3C-SiC (F-43m), Ir on Si's site, 3C polytype, charge 0, spin 1/2, about Cs symmetry | DD-PBE0 on HSE06 geometries (remark: probably depends on the cell's size) | net spin on all the C atoms 0.36 electrons | net spin on all the Ir atoms 0.21 electrons | net spin on all the Si atoms 0.43 electrons
C (Fd-3m), Pt on C's site, charge -2, spin 1, about C3v symmetry | r2SCAN on HSE06 geometries (remark: the ground state is unsure) | net spin on all the C atoms 1.42 electrons | net spin on all the Pt atoms 0.58 electrons